Simulation summary

Q: What does DFT-HSE06 give for a near-interface Ga dangling bond (three N neighbours) with an extra H, HfO2 on GaN(0001) (distance from interface 1 0.7 Å, within GaN, (0001) Ga-face in contact with HfO2) (remark: one site in one model; shallow levels aren't counted; a lower structure may be missing; a form with H as a separate proton is probably lower)?
A: The thermodynamically stable charge state for all Fermi levels in the GaN gap is 0.00 e.